Simulation summary

compound, space group, system, functional, result
cubic Y4Bi3Sb, "Pm-3m, cubic", -, MACE-MPA-0 (machine-learned potential), transverse speed of sound in a polycrystal 2.087 km/s; elastic Debye temperature 218.5 K
monoclinic ordered ZrAs1.25P0.75, "Pm, monoclinic", -, PBE, theoretical band gap 0.0 eV
rutile tin dioxide(100) surface, -, 7.2-Å-thick slab, PBEsol, mean distance to the nearest neighbour 2.024 Å; distance between the film's outermost nuclei 6.869 Å; shortest distance between two atoms 2.005 Å
aluminum nitride (AlN), -, "(10-10) surface slab, thickness ≈ 14 Å", PBE0@PBE, ionization energy 7.0 eV